Pt₅Si₂ (space group #15); DFT-r2SCAN; average volume per atom 15.1 Å^3/atom
Ni₃Cu (space group #139); DFT-r2SCAN; computed bandgap energy 0.00 eV
Zr₄FeCo (space group #97), (110)-oriented surface; DFT-r2SCAN (remark: on (110), next to Co, Fe and Zr); DFT-r2SCAN energy of side-by-side H₂ dissociation products -1.41 eV
Pt₃Ti(SO₄)₄ (space group #1); DFT-HSE06; computed bandgap energy 2.71 eV
Sr₅Bi₂O₂ (space group #46); DFT-HSE06; computed direct gap Eg^dir 1.60 eV; computed band-gap energy (incl. SOC) 1.03 eV; ρ 5.40 g/cm³; energy relative to competing phases 52 meV per atom
β-BiAsO₄; an optimally tuned hybrid with spin-orbit coupling; computed bandgap energy 4.33 eV
ZnGaAsS (space group #160); DFT-PBEsol; magnetic moment 0.00 Bohr magnetons per atom
RbGd₂CuSe₄ (space group #63), neutral selenium vacancy, Se-rich; r²SCAN+rVV10; energy of formation 3.74 eV
chalcopyrite MgGeP₂, (116)-oriented surface; DFT-r2SCAN (remark: may be polar); surface energy per unit area 0.90 J m-2
Cd₂FeI₆ (space group #162); r²SCAN+rVV10; max. atomic moment 3.56 μ_B; saturation magnetization 0.00 T
InRh₂S₄ (space group #227), neutral rhodium vacancy, Rh-rich; DFT-r2SCAN; energy of formation 1.07 eV
NdCuSb2 (space group P4/nmm); DFT-r2SCAN (remark: another defect is cheaper); minimum swap energy ΔE_swap over pairs of unlike atoms 3.39 eV